{"compound": "initially bare ZrN(100), after adsorbing 9.5 S per nm²", "system": "0.84 nm² cell", "method": "rev-vdW-DF2//r²SCAN+rVV10", "remark": "a rebuilt layer, which a real surface needn't reach; the slab may be too thin", "work function [eV]": 6.35, "change in work function from the unmodified surface [eV]": 3.63}
{"compound": "an adlayer of dmap on Ni/Si-terminated NiSi(010) (axes b < a < c)", "system": "1.16 nm² cell, dmap: 1-dimethylamino-2-propoxide", "method": "rev-vdW-DF2", "remark": "a wider cell binds a lone adsorbate more strongly", "work function (0.9 per nm²) [eV]": 3.62, "mean Bader charge per adsorbate (0.9 per nm²) [e]": -0.83}
{"compound": "CoAl", "space_group": "Pm-3m", "system": "free-standing 1.47 nm diameter [111] nanowire, 74 atoms per repeat, as Al37Co37", "method": "RPBE on rescaled PBEsol geometries", "remark": "this method missed its lab check on elements' work functions", "work function [eV]": 4.55}
{"compound": "tantalum phosphide", "space_group": "#109", "system": "freestanding [100]-oriented nanowire, 1.7 nm in diameter,, Ta24P24 per period, 48 atoms in total", "method": "PBEsol on rescaled r²SCAN geometries", "remark": "this method missed its lab check on elements' work functions", "work function [eV]": 4.22}
{"compound": "I-covered Rh(111) at a coverage of 4.0 I atoms/nm², starting from the clean surface", "system": "A = 0.75 nm² per surface cell", "method": "r²SCAN+rVV10", "remark": "r2SCAN+rVV10's magnetism here may be an artefact; this method missed its lab check on level shifts", "work function [eV]": 4.40, "change in work function from the unmodified surface [eV]": -0.84}
{"compound": "TiSi2", "space_group": "Cmcm", "system": "free-standing 4.96 nm thick (010) film, 36 atomic layers, both faces Si-terminated and cut 1.99 Å above the next Ti layer", "method": "RPBE on rescaled r²SCAN geometries", "remark": "this method missed its lab check on elements' work functions", "work function [eV]": 5.04}
{"compound": "iridium", "space_group": "#225", "system": "unsupported (111) film with a thickness of 5.12 nm, made, number of atomic layers N = 23", "method": "PBEsol on rescaled r²SCAN geometries", "remark": "this method missed its lab check on elements' work functions", "work function [eV]": 5.62}
{"compound": "PdSi", "space_group": "Pnma", "system": "free-standing 0.69 nm thick (010) film, 4 atomic layers", "method": "r2SCAN", "remark": "this method missed its lab check on elements' work functions", "work function [eV]": 4.66}
{"compound": "Os2Al3", "space_group": "I4/mmm", "system": "free-standing 0.67 nm thick (101) film, 11 atomic layers, both faces Al-terminated and cut 0.59 Å above the next Al layer", "method": "r2SCAN", "remark": "this method missed its lab check on elements' work functions", "work function [eV]": 3.90}
{"compound": "Br-covered Nb(110) at a coverage of 1.1 Br atoms/nm², starting from the clean surface", "system": "A = 0.92 nm² per surface cell", "method": "r²SCAN+rVV10", "remark": "this method missed its lab check on level shifts", "work function [eV]": 4.52, "change in work function from the unmodified surface [eV]": -0.17}
{"compound": "nickel", "space_group": "#225", "system": "freestanding [111]-oriented nanowire, 0.56 nm in diameter,, 14 atoms per unit cell", "method": "RPBE on rescaled PBEsol geometries", "remark": "this method missed its lab check on elements' work functions", "work function [eV]": 4.13}
{"compound": "initially bare Ru(10-10), after adsorbing 17.4 N per nm²", "system": "0.92 nm² cell", "method": "r²SCAN+rVV10", "remark": "a rebuilt layer, which a real surface needn't reach; r2SCAN+rVV10's magnetism here may be an artefact; this method missed its lab check on level shifts", "work function [eV]": 5.40, "change in work function from the unmodified surface [eV]": 0.54}